We ran one-shot HSE06 on r2SCAN+rVV10 orbitals and geometries on a free-standing (001) film of 6 cation layers cut from θ (C2/m) Al2O3 (indexed on a 11.8 × 2.9 × 5.6 Å cell, 2×1 cell, with 3 HF taken up on each face per 34 Å² cell) (remark: not checked against measurements) and found that its adsorption energy per HF relative to the bare film (negative if favorable) is -2.058 eV.